First-principles data

zinc blende aluminum arsenide in F-43m, H_{i}, q = +1, without phonon-carrier scattering by r²SCAN + T-matrix and Boltzmann transport (remark: this method missed its lab check on dopants that give free carriers; the defect's scattering is probably a little low; rough, as an atom is too loosely held to be harmonic) -> defect concentration giving ΔκL/κL,0 = −10% at 300 K 2.7e+18 per cm³, defect concentration giving ΔκL/κL,0 = −50% at 300 K 4.2e+19 per cm³
amorphous Si3N4 with surface densities of 4.3 NH2 and 4.3 NH per nm², tetrakis(dimethylamido)hafnium adsorbed on a full inhibitor layer of 1,2,4-triazole (bound by triazole + NH2* → C2H2N3* + NH3; 3.4 per nm²), less one molecule per cell,, 1.16 nm² slab cell, gas phase at 10 Pa by transition-state theory on rev-vdW-DF2//r²SCAN+rVV10 (remark: not checked against measurements; one patch of a glass that a learned potential made; the slab has a lower form; with estimated vibrations) -> base-10 logarithm of the equilibrium fractional coverage of the intact adsorbate at 250 °C, without reactions -8.8
gas-phase ion-pair formation e⁻ + ZrCpH → ZrCp⁺ + H⁻ + e⁻ by CCSD(T)//ωB97X-D3(BJ) (remark: not checked against measurements) -> thermodynamic energy threshold E_thr at 0 K 7.99 eV
bare, unpassivated (110) RuAl, surface Ru atom (bonded to 6 Al and 4 Ru, and to Cl and Al of the adsorbate; 0.1 Å above the adsorbate-free surface's top heavy atom; one of 2 alike) beside intact adsorbed AlMeCl2, 1.00 nm⁻² coverage by r²SCAN on r²SCAN+rVV10 geometries (remark: at best metastable, as a reacted form is lower) -> Bader charge on Ru in the ground state -1.76 e, Bader atomic charge q(Ru) in the core-hole final state, hole charge counted -1.53 e
atomic Cl adsorbed on AlN(10-10), with one F on each top Al and one H on each top N, coverage 1.08 per nm² by RPBE-D3//r²SCAN+rVV10 (remark: not checked against measurements) -> E_ads (negative for stable adsorption) -0.31 eV, ΔE_ads relative to ½ Cl2(g) 0.99 eV
free pair of neutral hydrogen and silver atoms, lowest-energy state found, zero impact parameter, as a function of c.m. collision energy by scalar-relativistic r²SCAN (remark: not checked against measurements) -> distance of closest approach r0 at E = 1000 eV 0.1944 Å, distance of closest approach r0 at E = 3000 eV 0.1044 Å
clean Ru(0001) single-crystal surface, ordered monolayer of the phosphonic acid C12H27O3P (R-PO(OH)2 → RPO3* + H2, R = dodecyl), 3.17 molecules/nm², 1 per cell by optB88-vdW on rev-vdW-DF2 geometries (remark: this kind of calculation missed its lab check; such changes were mostly too negative; noisy by about 0.05 eV) -> Φ_coated − Φ_uncoated -0.92 eV
(001) silicon with HfO2 over a nitrogen-containing SiO2 interlayer, model's 9 O atoms bonded to two Hf and one Si in the amorphous HfO2 in a stack by PBEsol on HSE06 geometries (remark: atoms' shifts narrowly missed their lab check; one small model of the interface; includes this model's interface dipole) -> mean ΔEB(O 1s) (initial state, relative to mean EB inside amorphous SiO2 on the channel top surface) 0.39 eV, minimum initial-state O 1s core-level shift relative to the mean binding energy inside the amorphous SiO2 on the top surface of the channel 0.05 eV, O 1s initial-state CLS, maximum (ref. mean line inside a-SiO2 on top channel face) 1.12 eV
silicon-I, Ca_{i}, charge +1, spin 1/2, about C3v symmetry, nucleus: Si with 4 Si at 2.35 to 2.36 Å, 4.56 Å from the atom with the most spin, mean of 3 alike by r²SCAN on HSE06 geometries (remark: probably depends on the cell's size) -> integrated spin magnetization in the atom's Voronoi volume 0.006 electrons
SiO2 (amorphous, 4.1 surface F per nm²), tricarbonyl(trimethylenemethane)ruthenium adsorbed, cell footprint 1.45 nm² by ωB97M-V//r²SCAN+rVV10 (remark: not checked against measurements; one patch of a glass that a learned potential made; the slab has a lower form) -> molecular adsorption energy (negative if bound) -0.74 eV
SiHCl2 adsorbed on Si-terminated NbSi2(10-12) by r²SCAN+rVV10//rev-vdW-DF2 (remark: the same calculation in rev-vdW-DF2 missed its lab check) -> E_form (ref. HCl(g), SiH4(g), H2(g)) -2.58 eV
an isolated pair of neutral Sc and Nb atoms, lowest electronic state found, the interaction energy over the bare nuclei's repulsion by scalar-relativistic r²SCAN (remark: not checked against measurements) -> screening function Φ(R = 0.6 Å) 0.0417, screening function Φ(R = 0.7 Å) 0.0292, screening function Φ(R = 0.8 Å) 0.0199, screening function Φ(R = 0.9 Å) 0.0135, screening function Φ(R = 1 Å) 0.00942, screening function Φ(R = 1.1 Å) 0.00649